- RhWO4 in Cmmm: r²SCAN+U maximum on-site magnetic moment 0.46 Bohr magnetons, magnetization 0.00 T, magnetic energy difference ΔE = E_other − EFM (lowest-energy other order) -22 meV per magnetic atom